compound; symmetry; case; theory; result
Al2Sn2Se3S; Fmm2, orthorhombic; uniaxially strained by -4.5% along [010], zero transverse strain; DFT-LDA; "electronic density of states near the Fermi level (within about 0.2 eV) 0.226 states/eV per atom; strain energy 11.09 meV/atom; applied uniaxial stress (σ > 0 for tension) -3.510 GPa"
MoSi2-type Ti2Pd; I4/mmm, tetragonal; -0.75% uniaxial deformation along [100]; MS1; "electronic density of states near the Fermi level (within about 0.2 eV) 0.585 states/eV per atom; average electron speed at the Fermi level 4.487 10⁵ m/s; strain energy 0.530 meV/atom; applied uniaxial stress (σ > 0 for tension) -1.160 GPa"
HfNiCuIn; F-43m, cubic; (001) biaxial strain, ε = -3%; optB86b-vdW; calculated band-gap energy 0.00 eV
BaSrCu2Ga2; P-3m1, trigonal; -; DFT (PBEsol); "electronic density of states near the Fermi level (within about 0.2 eV) 0.899 states/eV per atom; isotropically averaged Drude plasma energy 4.689 eV; ωp (basal plane) 5.184 eV; direction-averaged ρλ 12.71 10⁻¹⁶ Ω m²; ab-plane ρ × λ 10.83 10⁻¹⁶ Ω m²; ρ0 × λ (∥ c) 19.43 10⁻¹⁶ Ω m²"